Calculations on Ba3CrO5 (I4/mcm, no. 140) with r2SCAN+U shifted to the HSE06 gap yield an ordinary refractive index at 589 nm of 1.99 and a RI at 589 nm (along c) of 2.03.
Calculations on KAg2CrCl6 (R3, no. 146) with r2SCAN+U+rVV10 shifted to the HSE06 gap yield an ordinary refractive index at 589 nm of 1.96 and a RI at 589 nm (along c) of 1.95.
With r2SCAN shifted to the HSE06 gap, we obtain for RbLu(NH2)4 (C2/c, no. 15) an index of refraction at 589 nm along a principal axis tilted 43° from a of 1.66, a refractive index at 589 nm at 17° to the c axis of 1.69 and a RI at 589 nm (along b) of 1.70.
Calculations on CaAl4O7 (Pmn21, no. 31) with r2SCAN shifted to the HSE06 gap yield an index of refraction along a at a wavelength of 589 nm of 1.61, a RI at 589 nm (along b) of 1.61 and a RI at 589 nm (along c) of 1.60. When CaAl4O7 (C2/c) is measured, the refractive index is 1.64 (single crystal, approximate, 0.4% Nd).
Calculations on Tl2IrF6 (P-3m1, no. 164) with r2SCAN shifted to the HSE06 gap yield an ordinary refractive index at 589 nm of 1.75 and a RI at 589 nm (along c) of 1.86.
Calculations on SrIn2CrF8 (P-1, no. 2) with r2SCAN+U shifted to the HSE06 gap yield an index of refraction at 589 nm along a principal axis tilted 4° from a of 1.63, an index of refraction at 589 nm for light polarized almost perpendicular to the ac-plane of 1.64 and a refractive index at 589 nm at 3° to the c axis of 1.81.
With r2SCAN+U shifted to the HSE06 gap, we obtain for Fe11O12 (P-1, no. 2) a refractive index at 589 nm at 16° to the c axis of 2.21, a real part of the refractive index at 589 nm with the electric field 40° off the b axis of 2.35 and a real part of the refractive index at 589 nm with the electric field 50° off the b axis of 2.75.
With r2SCAN shifted to the HSE06 gap, we obtain for Ba4ZrTi3O12 (I4mm, no. 107) an ordinary refractive index at 589 nm of 2.27 and a RI at 589 nm (along c) of 2.23.
Calculations on TlSr2RuO6 (C2/m, no. 12) with r2SCAN shifted to the HSE06 gap yield an index of refraction at 589 nm along a principal axis tilted 7° from a of 2.67, a real part of the refractive index at 589 nm with the electric field 29° off the b axis of 2.72 and a refractive index at 589 nm at 49° to the c axis of 2.75.
With r2SCAN+rVV10 shifted to the HSE06 gap, we obtain for Cs4As3 (Cmcm) an index of refraction along a at a wavelength of 589 nm of 2.06, a RI at 589 nm (along b) of 2.64 and a RI at 589 nm (along c) of 2.51.
With r2SCAN+rVV10 shifted to the HSE06 gap, we obtain for C8H22Br2Si3 (C2/c, no. 15) a refractive index at 589 nm at 6° to the c axis of 1.67, a RI at 589 nm (along b) of 1.72 and a refractive index (589 nm, nearly ⊥ bc plane) of 1.78.
Calculations on NpOAt (P4/nmm, no. 129) with r2SCAN+rVV10 shifted to the HSE06 gap yield an ordinary refractive index at 589 nm of 2.51 and a RI at 589 nm (along c) of 2.34.